Relaxed structures from a DFT study of atomic H adsorbed on Ir(111) precovered with 1.2 (Cp) per nm²

They can include metastable forms and reference structures, such as a clean host or a free molecule. Learned potentials proposed many of the starting structures, and made any amorphous part.

A slab (C10H11Ir150), relaxed in rev-vdW-DF2 with the first 100 atoms held:
171
Lattice="13.643 0 0 -6.8215 11.8152 0 0 0 27.5" pbc="T T F"
Ir 1.364 0.788 6
Ir 4.093 0.788 6
Ir 6.821 0.788 6
Ir 9.55 0.788 6
Ir 12.279 0.788 6
Ir 0 3.151 6
Ir 2.729 3.151 6
Ir 5.457 3.151 6
Ir 8.186 3.151 6
Ir 10.914 3.151 6
Ir -1.364 5.514 6
Ir 1.364 5.514 6
Ir 4.093 5.514 6
Ir 6.822 5.514 6
Ir 9.55 5.514 6
Ir -2.729 7.877 6
Ir 0 7.877 6
Ir 2.729 7.877 6
Ir 5.457 7.877 6
Ir 8.186 7.877 6
Ir -4.093 10.24 6
Ir -1.364 10.24 6
Ir 1.364 10.24 6
Ir 4.093 10.24 6
Ir 6.822 10.24 6
Ir 0 0 8.228
Ir 2.729 0 8.228
Ir 5.457 0 8.228
Ir 8.186 0 8.228
Ir 10.914 0 8.228
Ir -1.364 2.363 8.228
Ir 1.364 2.363 8.228
Ir 4.093 2.363 8.228
Ir 6.822 2.363 8.228
Ir 9.55 2.363 8.228
Ir -2.729 4.726 8.228
Ir 0 4.726 8.228
Ir 2.729 4.726 8.228
Ir 5.457 4.726 8.228
Ir 8.186 4.726 8.228
Ir -4.093 7.089 8.228
Ir -1.364 7.089 8.228
Ir 1.364 7.089 8.228
Ir 4.093 7.089 8.228
Ir 6.821 7.089 8.228
Ir -5.457 9.452 8.228
Ir -2.729 9.452 8.228
Ir 0 9.452 8.228
Ir 2.729 9.452 8.228
Ir 5.457 9.452 8.228
Ir 0 1.575 10.456
Ir 2.729 1.575 10.456
Ir 5.457 1.575 10.456
Ir 8.186 1.575 10.456
Ir 10.914 1.575 10.456
Ir -1.364 3.938 10.456
Ir 1.364 3.938 10.456
Ir 4.093 3.938 10.456
Ir 6.822 3.938 10.456
Ir 9.55 3.938 10.456
Ir -2.729 6.301 10.456
Ir 0 6.301 10.456
Ir 2.729 6.301 10.456
Ir 5.457 6.301 10.456
Ir 8.186 6.301 10.456
Ir -4.093 8.665 10.456
Ir -1.364 8.665 10.456
Ir 1.364 8.665 10.456
Ir 4.093 8.665 10.456
Ir 6.821 8.665 10.456
Ir -5.457 11.027 10.456
Ir -2.729 11.027 10.456
Ir 0 11.027 10.456
Ir 2.729 11.027 10.456
Ir 5.457 11.027 10.456
Ir 1.364 0.788 12.684
Ir 4.093 0.788 12.684
Ir 6.821 0.788 12.684
Ir 9.55 0.788 12.684
Ir 12.279 0.788 12.684
Ir 0 3.151 12.684
Ir 2.729 3.151 12.684
Ir 5.457 3.151 12.684
Ir 8.186 3.151 12.684
Ir 10.914 3.151 12.684
Ir -1.364 5.514 12.684
Ir 1.364 5.514 12.684
Ir 4.093 5.514 12.684
Ir 6.822 5.514 12.684
Ir 9.55 5.514 12.684
Ir -2.729 7.877 12.684
Ir 0 7.877 12.684
Ir 2.729 7.877 12.684
Ir 5.457 7.877 12.684
Ir 8.186 7.877 12.684
Ir -4.093 10.24 12.684
Ir -1.364 10.24 12.684
Ir 1.364 10.24 12.684
Ir 4.093 10.24 12.684
Ir 6.822 10.24 12.684
Ir 8.192 0.009 14.913
Ir 10.914 0.017 14.907
Ir 6.84 2.35 14.92
Ir 1.361 2.365 14.895
Ir 4.097 2.364 14.894
Ir 9.553 2.36 14.918
Ir 12.262 2.356 14.919
Ir -2.727 4.725 14.925
Ir -0.002 4.744 14.919
Ir 2.728 4.732 14.894
Ir 5.463 4.727 14.902
Ir 8.201 4.717 14.906
Ir -4.078 7.08 14.906
Ir -1.361 7.088 14.918
Ir 1.349 7.081 14.908
Ir 4.091 7.098 14.902
Ir 6.826 7.086 14.896
Ir -2.708 9.443 14.92
Ir -0.005 9.442 14.913
Ir 5.449 9.449 14.902
Ir 8.187 9.447 14.902
Ir 2.728 9.453 14.91
Ir -4.092 11.811 14.894
Ir -1.354 11.809 14.889
Ir 6.817 11.813 14.894
Ir -1.322 3.914 17.049
Ir 0.026 1.561 17.075
Ir 2.729 1.575 17.086
Ir 5.433 1.569 17.076
Ir 1.39 3.923 17.075
Ir 4.092 3.937 17.08
Ir 6.788 3.959 17.057
Ir 9.537 3.955 17.147
Ir -2.75 6.305 17.147
Ir 2.749 6.281 17.07
Ir 5.46 6.295 17.079
Ir 8.171 6.31 17.075
Ir -4.127 8.683 17.058
Ir 1.392 8.679 17.05
Ir 6.828 8.665 17.079
Ir -5.456 11.029 17.08
Ir -0.025 11.042 17.071
Ir 2.73 10.996 17.05
Ir 5.485 11.02 17.069
Ir -2.735 11.052 17.076
Ir 4.097 8.662 17.171
Ir 8.149 1.569 17.271
Ir 10.945 1.564 17.273
Ir 0.025 6.28 17.273
Ir -1.377 8.7 17.271
H 4.115 8.652 18.773
C 9.546 3.367 19.196
C -2.236 6.591 19.196
C 8.801 1.091 19.315
C 10.29 1.088 19.313
C 8.361 2.458 19.277
C 10.732 2.456 19.276
C -0.855 6.019 19.277
C 0.11 7.086 19.314
C -2.041 8.072 19.277
C -0.637 8.374 19.315
H 7.405 2.799 19.678
H 11.687 2.786 19.688
H -0.663 5.027 19.688
H -2.814 8.729 19.678
H 8.227 0.274 19.753
H 10.863 0.27 19.751
H 9.539 4.252 19.843
H -3.007 6.155 19.843
H 1.105 6.999 19.751
H -0.216 9.28 19.753

A slab (C10H11Ir150), relaxed in rev-vdW-DF2 with the first 100 atoms held:
171
Lattice="13.643 0 0 -6.8215 11.8152 0 0 0 27.5" pbc="T T F"
Ir 1.364 0.788 6
Ir 4.093 0.788 6
Ir 6.821 0.788 6
Ir 9.55 0.788 6
Ir 12.279 0.788 6
Ir 0 3.151 6
Ir 2.729 3.151 6
Ir 5.457 3.151 6
Ir 8.186 3.151 6
Ir 10.914 3.151 6
Ir -1.364 5.514 6
Ir 1.364 5.514 6
Ir 4.093 5.514 6
Ir 6.822 5.514 6
Ir 9.55 5.514 6
Ir -2.729 7.877 6
Ir 0 7.877 6
Ir 2.729 7.877 6
Ir 5.457 7.877 6
Ir 8.186 7.877 6
Ir -4.093 10.24 6
Ir -1.364 10.24 6
Ir 1.364 10.24 6
Ir 4.093 10.24 6
Ir 6.822 10.24 6
Ir 0 0 8.228
Ir 2.729 0 8.228
Ir 5.457 0 8.228
Ir 8.186 0 8.228
Ir 10.914 0 8.228
Ir -1.364 2.363 8.228
Ir 1.364 2.363 8.228
Ir 4.093 2.363 8.228
Ir 6.822 2.363 8.228
Ir 9.55 2.363 8.228
Ir -2.729 4.726 8.228
Ir 0 4.726 8.228
Ir 2.729 4.726 8.228
Ir 5.457 4.726 8.228
Ir 8.186 4.726 8.228
Ir -4.093 7.089 8.228
Ir -1.364 7.089 8.228
Ir 1.364 7.089 8.228
Ir 4.093 7.089 8.228
Ir 6.821 7.089 8.228
Ir -5.457 9.452 8.228
Ir -2.729 9.452 8.228
Ir 0 9.452 8.228
Ir 2.729 9.452 8.228
Ir 5.457 9.452 8.228
Ir 0 1.575 10.456
Ir 2.729 1.575 10.456
Ir 5.457 1.575 10.456
Ir 8.186 1.575 10.456
Ir 10.914 1.575 10.456
Ir -1.364 3.938 10.456
Ir 1.364 3.938 10.456
Ir 4.093 3.938 10.456
Ir 6.822 3.938 10.456
Ir 9.55 3.938 10.456
Ir -2.729 6.301 10.456
Ir 0 6.301 10.456
Ir 2.729 6.301 10.456
Ir 5.457 6.301 10.456
Ir 8.186 6.301 10.456
Ir -4.093 8.665 10.456
Ir -1.364 8.665 10.456
Ir 1.364 8.665 10.456
Ir 4.093 8.665 10.456
Ir 6.821 8.665 10.456
Ir -5.457 11.027 10.456
Ir -2.729 11.027 10.456
Ir 0 11.027 10.456
Ir 2.729 11.027 10.456
Ir 5.457 11.027 10.456
Ir 1.364 0.788 12.684
Ir 4.093 0.788 12.684
Ir 6.821 0.788 12.684
Ir 9.55 0.788 12.684
Ir 12.279 0.788 12.684
Ir 0 3.151 12.684
Ir 2.729 3.151 12.684
Ir 5.457 3.151 12.684
Ir 8.186 3.151 12.684
Ir 10.914 3.151 12.684
Ir -1.364 5.514 12.684
Ir 1.364 5.514 12.684
Ir 4.093 5.514 12.684
Ir 6.822 5.514 12.684
Ir 9.55 5.514 12.684
Ir -2.729 7.877 12.684
Ir 0 7.877 12.684
Ir 2.729 7.877 12.684
Ir 5.457 7.877 12.684
Ir 8.186 7.877 12.684
Ir -4.093 10.24 12.684
Ir -1.364 10.24 12.684
Ir 1.364 10.24 12.684
Ir 4.093 10.24 12.684
Ir 6.822 10.24 12.684
Ir 0.003 0.018 14.913
Ir 2.728 0.018 14.914
Ir -1.355 2.349 14.92
Ir 4.083 2.349 14.918
Ir 1.366 2.357 14.919
Ir 6.83 2.358 14.911
Ir 9.545 2.358 14.911
Ir 0.007 4.714 14.902
Ir 2.725 4.714 14.902
Ir 5.458 4.721 14.898
Ir 8.188 4.726 14.899
Ir 10.915 4.721 14.897
Ir -1.365 7.087 14.901
Ir 1.365 7.089 14.899
Ir 4.095 7.088 14.899
Ir 6.827 7.082 14.899
Ir 9.546 7.082 14.899
Ir -5.457 9.454 14.898
Ir -2.726 9.453 14.897
Ir 0.004 9.469 14.911
Ir 2.726 9.47 14.912
Ir 5.457 9.453 14.897
Ir -1.354 11.807 14.916
Ir 1.364 11.813 14.917
Ir 4.084 11.807 14.915
Ir 5.446 1.586 17.057
Ir 10.927 1.585 17.059
Ir 6.821 3.947 17.075
Ir -1.396 3.962 17.06
Ir 1.365 3.972 17.144
Ir 4.128 3.962 17.062
Ir 9.553 3.95 17.078
Ir -2.724 6.3 17.081
Ir -0.003 6.308 17.076
Ir 2.732 6.312 17.079
Ir 5.45 6.303 17.081
Ir -1.388 8.646 17.079
Ir 1.363 8.62 17.051
Ir 4.112 8.648 17.074
Ir -4.091 8.665 17.076
Ir 6.82 8.662 17.075
Ir -5.459 10.98 17.058
Ir -2.732 11 17.071
Ir 5.457 10.999 17.074
Ir 8.187 1.608 17.156
Ir 8.185 6.303 17.165
Ir -0.023 1.57 17.267
Ir 2.754 1.571 17.271
Ir -0.028 11.014 17.268
Ir 2.755 11.016 17.272
H 8.191 6.293 18.766
C 8.186 1.009 19.201
C 1.366 3.394 19.195
C 7.001 0.1 19.276
C 9.37 0.099 19.279
C 0.619 1.119 19.314
C 2.109 1.118 19.316
C 0.181 2.488 19.274
C 2.55 2.486 19.276
C 0.618 10.547 19.314
C 2.108 10.546 19.315
H 6.046 0.44 19.678
H 10.325 0.438 19.682
H -0.776 2.833 19.668
H 3.506 2.83 19.673
H 0.044 9.729 19.749
H 2.681 9.727 19.75
H 0.048 0.301 19.754
H 2.678 0.298 19.756
H 8.186 1.902 19.837
H 1.366 4.292 19.824

A slab (C10H11Ir150), relaxed in rev-vdW-DF2 with the first 100 atoms held:
171
Lattice="13.643 0 0 -6.8215 11.8152 0 0 0 27.5" pbc="T T F"
Ir 1.364 0.788 6
Ir 4.093 0.788 6
Ir 6.821 0.788 6
Ir 9.55 0.788 6
Ir 12.279 0.788 6
Ir 0 3.151 6
Ir 2.729 3.151 6
Ir 5.457 3.151 6
Ir 8.186 3.151 6
Ir 10.914 3.151 6
Ir -1.364 5.514 6
Ir 1.364 5.514 6
Ir 4.093 5.514 6
Ir 6.822 5.514 6
Ir 9.55 5.514 6
Ir -2.729 7.877 6
Ir 0 7.877 6
Ir 2.729 7.877 6
Ir 5.457 7.877 6
Ir 8.186 7.877 6
Ir -4.093 10.24 6
Ir -1.364 10.24 6
Ir 1.364 10.24 6
Ir 4.093 10.24 6
Ir 6.822 10.24 6
Ir 0 0 8.228
Ir 2.729 0 8.228
Ir 5.457 0 8.228
Ir 8.186 0 8.228
Ir 10.914 0 8.228
Ir -1.364 2.363 8.228
Ir 1.364 2.363 8.228
Ir 4.093 2.363 8.228
Ir 6.822 2.363 8.228
Ir 9.55 2.363 8.228
Ir -2.729 4.726 8.228
Ir 0 4.726 8.228
Ir 2.729 4.726 8.228
Ir 5.457 4.726 8.228
Ir 8.186 4.726 8.228
Ir -4.093 7.089 8.228
Ir -1.364 7.089 8.228
Ir 1.364 7.089 8.228
Ir 4.093 7.089 8.228
Ir 6.821 7.089 8.228
Ir -5.457 9.452 8.228
Ir -2.729 9.452 8.228
Ir 0 9.452 8.228
Ir 2.729 9.452 8.228
Ir 5.457 9.452 8.228
Ir 0 1.575 10.456
Ir 2.729 1.575 10.456
Ir 5.457 1.575 10.456
Ir 8.186 1.575 10.456
Ir 10.914 1.575 10.456
Ir -1.364 3.938 10.456
Ir 1.364 3.938 10.456
Ir 4.093 3.938 10.456
Ir 6.822 3.938 10.456
Ir 9.55 3.938 10.456
Ir -2.729 6.301 10.456
Ir 0 6.301 10.456
Ir 2.729 6.301 10.456
Ir 5.457 6.301 10.456
Ir 8.186 6.301 10.456
Ir -4.093 8.665 10.456
Ir -1.364 8.665 10.456
Ir 1.364 8.665 10.456
Ir 4.093 8.665 10.456
Ir 6.821 8.665 10.456
Ir -5.457 11.027 10.456
Ir -2.729 11.027 10.456
Ir 0 11.027 10.456
Ir 2.729 11.027 10.456
Ir 5.457 11.027 10.456
Ir 1.364 0.788 12.684
Ir 4.093 0.788 12.684
Ir 6.821 0.788 12.684
Ir 9.55 0.788 12.684
Ir 12.279 0.788 12.684
Ir 0 3.151 12.684
Ir 2.729 3.151 12.684
Ir 5.457 3.151 12.684
Ir 8.186 3.151 12.684
Ir 10.914 3.151 12.684
Ir -1.364 5.514 12.684
Ir 1.364 5.514 12.684
Ir 4.093 5.514 12.684
Ir 6.822 5.514 12.684
Ir 9.55 5.514 12.684
Ir -2.729 7.877 12.684
Ir 0 7.877 12.684
Ir 2.729 7.877 12.684
Ir 5.457 7.877 12.684
Ir 8.186 7.877 12.684
Ir -4.093 10.24 12.684
Ir -1.364 10.24 12.684
Ir 1.364 10.24 12.684
Ir 4.093 10.24 12.684
Ir 6.822 10.24 12.684
Ir 10.917 -0.001 14.918
Ir 1.358 2.367 14.906
Ir 4.094 2.365 14.89
Ir 6.83 2.363 14.902
Ir 9.568 2.358 14.925
Ir 12.269 2.352 14.909
Ir -2.723 4.723 14.889
Ir 0.005 4.74 14.909
Ir 2.728 4.749 14.907
Ir 5.46 4.73 14.89
Ir 8.188 4.731 14.903
Ir -1.352 7.076 14.925
Ir 1.366 7.087 14.918
Ir 4.082 7.083 14.923
Ir 6.826 7.087 14.904
Ir 9.547 7.085 14.902
Ir -2.724 9.444 14.902
Ir 0.014 9.443 14.905
Ir 8.184 9.448 14.89
Ir 2.731 9.451 14.924
Ir 5.457 9.465 14.923
Ir -4.094 11.813 14.89
Ir -1.356 11.81 14.895
Ir 1.379 11.807 14.905
Ir 6.802 11.804 14.907
Ir 0.04 1.589 17.052
Ir 2.737 1.571 17.073
Ir 5.451 1.575 17.083
Ir 8.149 1.591 17.059
Ir 1.372 3.897 17.052
Ir 4.115 3.919 17.07
Ir 6.813 3.93 17.078
Ir -1.385 3.95 17.071
Ir 9.551 3.956 17.076
Ir -2.744 6.292 17.076
Ir 5.473 6.281 17.073
Ir 4.133 8.641 17.051
Ir -4.09 8.676 17.078
Ir -1.396 8.688 17.059
Ir 1.35 8.682 17.147
Ir 6.847 8.661 17.073
Ir -5.43 11.018 17.07
Ir -2.731 11.033 17.083
Ir -0.016 11.037 17.074
Ir 2.707 11.031 17.147
Ir 8.186 6.301 17.192
Ir 10.904 1.609 17.27
Ir -0.034 6.294 17.27
Ir 2.759 6.288 17.275
Ir 5.484 11.008 17.274
H 8.189 6.3 18.79
C 1.358 8.093 19.196
C 3.221 11.318 19.196
C 10.238 0.983 19.277
C 11.642 1.285 19.315
C 0.616 5.817 19.315
C 2.105 5.816 19.314
C 0.174 7.183 19.277
C 2.545 7.184 19.277
C 4.602 10.745 19.277
C 5.567 11.811 19.314
H 9.465 1.641 19.677
H -0.783 7.523 19.677
H 3.5 7.515 19.687
H 4.793 9.753 19.688
H 12.064 2.19 19.752
H 0.043 4.999 19.752
H 2.678 4.998 19.753
H 1.349 8.979 19.842
H 2.449 10.883 19.843
H 6.561 11.724 19.753

A slab (C10H10Ir150), relaxed in rev-vdW-DF2 with the first 100 atoms held:
170
Lattice="13.643 0 0 -6.8215 11.8152 0 0 0 27.5" pbc="T T F"
Ir 1.364 0.788 6
Ir 4.093 0.788 6
Ir 6.821 0.788 6
Ir 9.55 0.788 6
Ir 12.279 0.788 6
Ir 0 3.151 6
Ir 2.729 3.151 6
Ir 5.457 3.151 6
Ir 8.186 3.151 6
Ir 10.914 3.151 6
Ir -1.364 5.514 6
Ir 1.364 5.514 6
Ir 4.093 5.514 6
Ir 6.822 5.514 6
Ir 9.55 5.514 6
Ir -2.729 7.877 6
Ir 0 7.877 6
Ir 2.729 7.877 6
Ir 5.457 7.877 6
Ir 8.186 7.877 6
Ir -4.093 10.24 6
Ir -1.364 10.24 6
Ir 1.364 10.24 6
Ir 4.093 10.24 6
Ir 6.822 10.24 6
Ir 0 0 8.228
Ir 2.729 0 8.228
Ir 5.457 0 8.228
Ir 8.186 0 8.228
Ir 10.914 0 8.228
Ir -1.364 2.363 8.228
Ir 1.364 2.363 8.228
Ir 4.093 2.363 8.228
Ir 6.822 2.363 8.228
Ir 9.55 2.363 8.228
Ir -2.729 4.726 8.228
Ir 0 4.726 8.228
Ir 2.729 4.726 8.228
Ir 5.457 4.726 8.228
Ir 8.186 4.726 8.228
Ir -4.093 7.089 8.228
Ir -1.364 7.089 8.228
Ir 1.364 7.089 8.228
Ir 4.093 7.089 8.228
Ir 6.821 7.089 8.228
Ir -5.457 9.452 8.228
Ir -2.729 9.452 8.228
Ir 0 9.452 8.228
Ir 2.729 9.452 8.228
Ir 5.457 9.452 8.228
Ir 0 1.575 10.456
Ir 2.729 1.575 10.456
Ir 5.457 1.575 10.456
Ir 8.186 1.575 10.456
Ir 10.914 1.575 10.456
Ir -1.364 3.938 10.456
Ir 1.364 3.938 10.456
Ir 4.093 3.938 10.456
Ir 6.822 3.938 10.456
Ir 9.55 3.938 10.456
Ir -2.729 6.301 10.456
Ir 0 6.301 10.456
Ir 2.729 6.301 10.456
Ir 5.457 6.301 10.456
Ir 8.186 6.301 10.456
Ir -4.093 8.665 10.456
Ir -1.364 8.665 10.456
Ir 1.364 8.665 10.456
Ir 4.093 8.665 10.456
Ir 6.821 8.665 10.456
Ir -5.457 11.027 10.456
Ir -2.729 11.027 10.456
Ir 0 11.027 10.456
Ir 2.729 11.027 10.456
Ir 5.457 11.027 10.456
Ir 1.364 0.788 12.684
Ir 4.093 0.788 12.684
Ir 6.821 0.788 12.684
Ir 9.55 0.788 12.684
Ir 12.279 0.788 12.684
Ir 0 3.151 12.684
Ir 2.729 3.151 12.684
Ir 5.457 3.151 12.684
Ir 8.186 3.151 12.684
Ir 10.914 3.151 12.684
Ir -1.364 5.514 12.684
Ir 1.364 5.514 12.684
Ir 4.093 5.514 12.684
Ir 6.822 5.514 12.684
Ir 9.55 5.514 12.684
Ir -2.729 7.877 12.684
Ir 0 7.877 12.684
Ir 2.729 7.877 12.684
Ir 5.457 7.877 12.684
Ir 8.186 7.877 12.684
Ir -4.093 10.24 12.684
Ir -1.364 10.24 12.684
Ir 1.364 10.24 12.684
Ir 4.093 10.24 12.684
Ir 6.822 10.24 12.684
Ir -0.002 0.001 14.891
Ir 8.191 0.013 14.912
Ir 10.913 0.022 14.908
Ir 1.361 2.365 14.896
Ir 4.097 2.362 14.895
Ir 6.839 2.351 14.921
Ir 9.552 2.361 14.919
Ir 12.263 2.357 14.92
Ir -2.727 4.725 14.926
Ir -0.003 4.743 14.92
Ir 2.726 4.727 14.891
Ir 5.465 4.722 14.898
Ir 8.201 4.718 14.907
Ir -4.078 7.08 14.907
Ir -1.361 7.088 14.919
Ir 1.345 7.079 14.908
Ir 4.092 7.088 14.892
Ir 6.831 7.084 14.897
Ir -5.45 9.447 14.898
Ir -2.709 9.443 14.921
Ir -0.009 9.441 14.912
Ir 2.722 9.456 14.907
Ir 5.458 9.454 14.892
Ir -4.09 11.812 14.895
Ir -1.354 11.809 14.89
Ir 0.025 1.558 17.076
Ir 2.728 1.575 17.088
Ir 5.434 1.569 17.077
Ir -1.322 3.914 17.05
Ir 1.392 3.925 17.076
Ir 4.092 3.939 17.079
Ir 6.788 3.962 17.058
Ir 9.537 3.955 17.148
Ir -2.75 6.305 17.148
Ir 2.756 6.291 17.071
Ir 5.454 6.304 17.083
Ir 8.169 6.311 17.076
Ir -4.13 8.682 17.058
Ir 1.404 8.678 17.054
Ir 4.101 8.66 17.076
Ir 6.817 8.666 17.083
Ir -5.459 11.028 17.079
Ir -0.023 11.041 17.072
Ir 2.736 10.986 17.054
Ir 5.48 11.009 17.07
Ir -2.735 11.051 17.077
Ir 8.15 1.569 17.27
Ir 10.945 1.562 17.274
Ir 0.027 6.281 17.274
Ir -1.376 8.699 17.27
C 9.547 3.369 19.197
C -2.237 6.59 19.197
C 8.799 1.094 19.315
C 10.288 1.089 19.313
C 8.36 2.462 19.277
C 10.732 2.457 19.276
C -0.855 6.019 19.276
C 0.108 7.087 19.313
C -2.045 8.07 19.277
C -0.641 8.374 19.314
H 7.405 2.805 19.676
H 11.686 2.785 19.69
H -0.662 5.028 19.69
H -2.82 8.727 19.676
H 8.224 0.278 19.752
H 10.86 0.271 19.751
H 9.54 4.254 19.843
H -3.007 6.153 19.843
H 1.102 7.002 19.752
H -0.221 9.28 19.752
